[r2SCAN+rVV10] freestanding (001)-oriented film of GeO₂ in the α-PbO₂ structure (Pbcn, 6 cation layers thick), indexed using lattice parameters 4.3, 5.3 and 4.8 Å, 2×1 simulation cell, 5 H₂O per 46 Å² added to each of the two surfaces (remark: not checked against measurements; some molecules are loosely bound and turn easily; sensitive to the arrangement of H; the k-mesh can miss a band edge): ionisation energy (mean of both faces) = 7.34 eV, electron affinity (mean of both faces) = 4.15 eV, theoretical band gap (counting any surface states) = 3.19 eV